DFT results

| Compound | Space group | System | Method | Remark | Result |
|---|---|---|---|---|---|
| aqueous-phase oxidation of InCl2(H2O)-SbH2 (a model cluster for InSb) with H2O2 at the In-Sb bond | - | 3 further explicit waters, etchant at 1 mol/L, multistep oxidation | ωB97M-V/SMD//B3LYP-D4 | this method missed its lab check; the vibrations don't confirm a saddle; includes the metal's uptake of water; the metal may hold too few waters | ΔE(TS3, In–Sb cleavage) relative to isolated reactants -308.5 kJ/mol |
| (101) surface of α-cristobalite SiO2 with a single-silanol density of 4.9 nm⁻² | - | surface Si atom (bonded to 3 O, and to O of the adsorbate; 1.9 Å below the adsorbate-free surface's top heavy atom) beside reacted COF2 (turned into CHF2O2 (with OH from the slab, on Si)), coverage 0.61 per nm² | HSE06 ΔSCF on r2SCAN+rVV10 geometries | its lab check passed, but had no case like this; other products may be lower | Si 2p3/2 XPS peak position on a binding-energy scale zeroed at the adsorbate-free surface's vacuum level and calibrated with one measured line 108.94 eV; Si 2p3/2 binding energy shift relative to the substrate peak 0.25 eV |
| 4H-SiC | - | interstitial iron atom, 4H polytype, charge +2 | DFT-r2SCAN | - | separation between the iron atom and each of its 3 nearest silicon atoms 2.11 Å; Fe–Si stretching force constant for the 3 nearest Si neighbors 13.4 eV/Å²; separation between the iron atom and each of its 3 nearest carbon atoms 2.13 Å; Fe–C stretching force constant for the 3 nearest C neighbors 5.8 eV/Å²; 4th to 6th shortest Fe–C interatomic distance 2.18 Å; k_stretch(Fe–C) for the 4th–6th nearest C 3.8 eV/Å² |
| loss of one O atom from adsorbed CH2CHCH2O to the Cu(111) surface, leaving CH2CHCH2* and O* | - | - | harmonic transition-state theory on r2SCAN+rVV10//rev-vdW-DF2 | the same calculation in rev-vdW-DF2 missed its lab check on barriers | log10(kf/s⁻¹) at 200 °C 4.5; log10(kf/s⁻¹) at 300 °C 6.0; log10(kf/s⁻¹) at 400 °C 7.1; log10 of the reverse rate coefficient in s⁻¹ per surface site at 300 °C, for unit coverages of the reacting species 6.0 |
| Rh growth on Rh(111) by thermal ALD, half-cycle A: RhF6, half-cycle B: HCHO | - | doses: 10 Pa for 2 s then 100 Pa for 10 s, with 5 s purges | a mean-field microkinetic model on optB88-vdW//rev-vdW-DF2 (worse than guessing on published processes) | this model missed its lab check; saturation is unsure, as dense layers rebuild the surface; self-limited growth | net Rh gain per ALD cycle at a substrate temperature of 400 °C 0.77 atoms/nm² |
| hydroxylated ZrO2(-111) in the monoclinic phase, with 4.5 bridging OH/nm² | - | reaction [C4H8O]H* + Hf(NMe2)4 → [C4H8O]Hf(NMe2)3* + HNMe2 (Hf(NMe2)4 = tetrakis(dimethylamido)hafnium) at a full inhibitor layer of butanal (bound by butanal + H* → C4H9O*; 3.0 per nm²), 1.33 nm² cell, gas at 10 Pa | transition-state theory on optB88-vdW//r2SCAN+rVV10 | not checked against measurements; with estimated vibrations | log10 of the desorption rate constant of the gaseous product in s⁻¹ at 250 °C 12.9 |
| amorphous InGaZnO4 of low density (5.53 g/cm³) | - | O atom (bonded to 2 In and 2 Zn at 1.94 to 2.32 Å), defect-free, quenched sample 4 | DFT-r2SCAN | such values missed their lab check; a learned potential made the glass; the sign means little, as η is near 1 | ¹⁷O C_Q 1.01 MHz; EFG tensor asymmetry 0.91 |
| AlN | - | zirconium-for-aluminum substitution, net spin 1 μB at charge 0 and 2 μB at charge -1 | DFT-r2SCAN | this method missed its lab check | (0/-) level relative to the valence band maximum 4.65 eV; (0/-) level's depth below the conduction band minimum 0.26 eV |
| clean TiN(100) | - | tricarbonyl(1,3-cyclohexadiene)ruthenium adsorbed on a full inhibitor layer of butanethiol (bound by BuSH → C4H9S* + ½ H2; 5.6 per nm²), less one molecule per cell,, 1.78 nm² cell | r2SCAN+rVV10 | the reference layer relaxed to a lower form | minimum molecule–inhibitor H–H distance 2.14 Å; precursor Ru height relative to the top of the undisturbed layer (highest heavy atom) 2.2 Å; net Bader charge of the adsorbed molecule -0.01 e |
| one lithium atom on a suspended hexagonal BN single layer containing a double vacancy | - | - | HSE06+rVV10 on r2SCAN+rVV10 geometries | the same calculation in r2SCAN+rVV10 missed its lab check | adsorption energy at the most stable site, relative to the isolated atom (positive = bound) 4.70 eV; transition-state energy for penetration relative to the free atom -4.21 eV; energy at the global minimum site vs. adatom on the pristine sheet -4.56 eV; ΔETS for passing through the sheet (ref. adatom on pristine sheet) -4.07 eV |
| CH3CH(CH3)O adlayer on the Si-terminated TiSi(210) surface (b < c < a) | - | 0.97 nm² cell | rev-vdW-DF2 | - | Φ at 1.0 adsorbates per nm² 4.14 eV; mean Bader partial charge summed over each adsorbate, at 1.0 adsorbates per square nanometer -0.50 e; Φ at 2.1 adsorbates per nm² 3.87 eV; mean Bader partial charge summed over each adsorbate, at 2.1 adsorbates per square nanometer -0.51 e; Φ at 3.1 adsorbates per nm² 3.66 eV; mean Bader partial charge summed over each adsorbate, at 3.1 adsorbates per square nanometer -0.52 e |
| wurtzite Ga0.75Sc0.25N with Y on 16.7% of the cation sites | - | stress-free, one quasi-random Ga28Sc12Y8N48 cell | DFT (LDA) | the same calculation in r2SCAN+rVV10 missed its lab check | high-frequency relative permittivity ε∞ perpendicular to c 6.42; high-frequency dielectric constant parallel to the c axis 6.57 |
| pristine W(110) | - | bis(tert-butylimido)bis(dimethylamido)molybdenum adsorbed on a full inhibitor layer of butanal (bound by butanal → C4H7O* + ½ H2; 4.0 per nm²), 1.48 nm² cell | optB88-vdW//r2SCAN+rVV10 | not checked against measurements | molecular adsorption energy (negative if bound) -0.98 eV |
| Al3Sc | Pm-3m | free-standing 1.02 nm thick (100) film, 5 atomic layers, both faces Al-terminated, with 6 Cl atoms/nm² adsorbed in an ordered layer on the top face, 300 K, current along [010] | DFT-r2SCAN | not checked against measurements | ballistic conductance per unit width at E − EF = -0.2 eV 6.03 G₀/nm; ballistic conductance per unit width at E − EF = -0.1 eV 5.47 G₀/nm; ballistic conductance per unit width at E − EF = +0.1 eV 6.38 G₀/nm; ballistic conductance per unit width at E − EF = +0.2 eV 7.08 G₀/nm |
| amorphous ternary oxide containing indium and zinc in a mole ratio of 1 to 2 | - | In atom (bonded to 6 O; 2.72 Å from the defect) at interstitial H (charge +1; as a hydroxyl; nearest metals Zn at 2.5 Å, Zn at 2.5 Å, In at 2.7 Å, In at 2.9 Å and Zn at 3.1 Å) | DFT-r2SCAN | not checked against measurements; a learned potential made the glass; includes a lasting rearrangement of the glass; without the cell's charged background, about 0.2 eV higher per unit of positive charge; with the core hole its sign may differ | initial-state chemical shift of the In 1s binding energy from its mean in the defect-free film 0.27 eV; initial-state contribution to the In 1s binding energy shift, referenced to the same atom with no defect present 0.17 eV |
| CH2 adsorbed on the clean, buckled-dimer Ge(100)-p(2×2) surface | - | coverage 0.78 per nm², intact | r2SCAN+rVV10 | at best metastable, as a reacted form is lower in r2SCAN+rVV10 | sum of the net atomic Bader charges over the adsorbate -0.68 e; vacuum-level change caused by the adsorbate -0.07 eV; absolute Hirshfeld spin moment of the adsorbate 0.00 μB |
| MoH2(cyclo[CCHCHCHCH])Cp adsorbed on Mo/N-terminated β-Mo2N(001) | - | - | r2SCAN+rVV10//rev-vdW-DF2 | the same calculation in rev-vdW-DF2 missed its lab check | energy of formation from Mo(s), CH4(g) and H2(g) 9.18 eV |
| gas-phase oxidative addition of NH3 to Rh(CH2CHCH2)(CO)2 to form RhH(CH2CHCH2)(NH2)(CO)2 | - | - | transition-state theory with Eckart tunneling on ωB97M-V//ωB97X-D3(BJ) | this method missed its lab check on rates; may be far slower at low pressure | base-10 logarithm of the limiting high-pressure rate constant k∞ in cm³ molecule⁻¹ s⁻¹ at 100 °C -37.8; base-10 logarithm of the limiting high-pressure rate constant k∞ in cm³ molecule⁻¹ s⁻¹ at 200 °C -32.7; base-10 logarithm of the limiting high-pressure rate constant k∞ in cm³ molecule⁻¹ s⁻¹ at 300 °C -29.3; base-10 logarithm of the limiting high-pressure rate constant k∞ in cm³ molecule⁻¹ s⁻¹ at 400 °C -26.8 |
| gas-phase reaction Li(OAc)⁻ → Li⁻ + OAc | - | - | ωB97M-V//ωB97X-D3(BJ) | not checked against measurements; more diffuse functions might bind the anion more | D(0 K) 4.80 eV |
| gaseous SiCl2(OEt)⁺ | - | singlet, cation of: dichloro(ethoxo)silicon | ωB97X-D3(BJ) | - | zero-point vibrational energy 2.069 eV |
| an adlayer of CO on Si-terminated tetragonal WSi2(112) | - | 1.24 nm² cell | rev-vdW-DF2 | not checked against measurements | mean energy of adsorption per adsorbed species at 0.8 nm⁻² (more negative = stronger binding, zero = unbound) -0.85 eV |
| the transition state of the gas-phase abstraction MoOF4 + SiCl3 → MoOF3 + SiCl3F | - | doublet path | ωB97X-D3(BJ) | - | breaking Mo–F bond length 1.88 Å; MBO of the breaking Mo–F bond 0.74; bond-forming Si···F distance 2.56 Å; Mayer bond order of the incipient Si···F bond 0.11 |
| corundum (Al2O3) | - | carbon-for-oxygen substitution next to an interstitial hydrogen atom, charge -1, atom: Al with 5 O at 1.87 to 2.09 Å and 1 C at 1.88 Å, 1.9 Å from the defect | DFT-r2SCAN | - | ground-state partial charge on aluminum from Bader analysis 2.46 e; defect-induced change in the Bader charge on aluminum -0.05 e |
| gaseous TaF3 | - | name: tantalum trifluoride | ωB97X-D3(BJ) | - | central atom–ligand distance d(Ta–F) 1.845 Å; angle F-Ta-F 120 ° |
| ZnO (space group P63mc) with 1.39% Si occupancy of the Zn sites (5.9×10²⁰ Si atoms per cm³) | - | periodic array of neutral dopants, at the undoped r2SCAN lattice, no spin-orbit coupling | TASK on r2SCAN geometries | not checked against measurements | doping shift ΔEv of the lowest-energy component of the split VB edge -0.315 eV; spectral weight w of the lowest-lying state split from the VB edge 17 %; valence band edge shift due to doping (second split component from the bottom) 0.062 eV; spectral weight of the second-lowest sublevel of the split valence band edge 73 % |
| Ir(111) slab with a p(2×2) array of O adatoms in threefold fcc positions (¼ monolayer) | - | C atom (in C10H9Ru; bonded to 2 C and Ru, and to Ir of the surface) of the adsorbed product of the step RuCp2 → C10H9Ru* + H* (RuCp2 dissociates at a C-H bond of a ring), coverage 0.98 per nm² | r2SCAN on r2SCAN+rVV10 geometries | the product may have lower forms | Bader effective charge of carbon in the ground state -0.12 e; C Bader charge (core-hole state, incl. hole charge) -1.06 e; adsorbate Bader electron gain in the core-hole state (overstates charge transfer) 0.81 |
| (111) facet of In2O3 in the bixbyite structure, hydroxylated to 3.4 bridging OH per nm² | - | S atom (in C2H5S; bonded to C, and to In of the surface; accepting 2 H bonds from O) of reacted EtSH (split into C2H5S (on In) and H (on O)), coverage 0.56 per nm² | HSE06 ΔSCF on r2SCAN+rVV10 geometries | not checked against measurements; other products may be lower | ΔEB(S 2p3/2) relative to S bound to H and C in C₂H₅SH(g) -3.30 eV |
| InP | - | interstitial oxygen atom, neutral | PBEsol (partly with r2SCAN force constants) + T-matrix and Boltzmann transport | the same calculation in r2SCAN missed its lab check; rough, as an atom is too loosely held to be harmonic | defect concentration for a 10% reduction in lattice thermal conductivity at 300 K 2.8e+18 cm^-3; defect concentration for a 50% reduction in lattice thermal conductivity at 300 K 5.1e+19 cm^-3 |
| bare monoclinic HfO2(-111) | - | reaction Hf(tfac)* + Htfac(g) → Hf(tfac)2* + H* (on O) (tfac = trifluoroacetylacetonate) at a top Hf atom (originally bonded to 6 O), 1.31 nm² cell | r2SCAN+rVV10 | not checked against measurements; a state may be metastable | reaction energy of the ligand uptake step -2.37 eV |
| a-HfO2 slab with 6.7 surface OH per nm² | - | H2O adsorbed on a full inhibitor layer of ethanol (bound by EtOH + OH* → C2H5O* + H2O; 5.9 per nm²), 1.19 nm² cell | HSE06-D3(BJ)//r2SCAN+rVV10 | r2SCAN+rVV10 missed its lab check on layers' densities and losses; one patch of a glass that a learned potential made; the reference surface relaxed to a lower form | molecular adsorption energy (negative if bound) -0.98 eV |
| a-Ta2O5 slab with 4.7 surface OH per nm² | - | reaction O-H* + Ru(tmm)(CO)3 → O-Ru(CO)3(tmm·H)* (Ru(tmm)(CO)3 = tricarbonyl(trimethylenemethane)ruthenium) at a full inhibitor layer of ethanol (bound by EtOH + OH* → C2H5O* + H2O; 4.7 per nm²), less one molecule per cell,, 1.27 nm² cell, gas at 10 Pa | transition-state theory on rev-vdW-DF2//r2SCAN+rVV10 | not checked against measurements; one patch of a glass that a learned potential made; the slab has a lower form; with estimated vibrations | Arrhenius activation energy of the reaction from the adsorbed state at 250 °C 1.18 eV; log10 of the rate constant from the adsorbed state in s⁻¹ at 250 °C 0.9; log10 of the reverse rate constant in s⁻¹ at 250 °C 1.4; log10 of the gross forward rate per site in s⁻¹ at 250 °C, not corrected for the reverse reaction -8.4 |
| bare Mo(110) surface | - | C atom (in C5H4; bonded to 2 C, and to 2 Mo of the surface) of the adsorbed product of the step C5H5* → C5H4* + H* (earlier: Cp is adsorbed alone), coverage 0.89 per nm² | r2SCAN+rVV10 | the product may have lower forms | length of the shortest carbon–carbon bond 1.44 Å; maximum bond distance r_max(C–C) 1.45 Å; shortest C(adsorbate)–Mo(surface) bond length 2.17 Å; distance from C to the farthest surface Mo atom bonded to it 2.33 Å; height above the topmost non-hydrogen atom of the adsorbate-free surface 1.8 Å |